Computed values

a near-interfacial O_i defect in a heterostructure of a-Al2O3 on bixbyite In2O3(001) (7.5 Å into the bixbyite In2O3 from interface 1, bonded to 1 In + 2 O at charge +2, bonded to 4 In at charge -2) was studied in r²SCAN (remark: one site in one model; one charge is only metastable; the defect moves or rebonds away from this site; its depth differs with its charge; the same calculation in HSE06 missed its lab check), where its thermodynamic charge transition level ε(0/-1) above the valence-band maximum of bixbyite In2O3 equals 1.81 eV.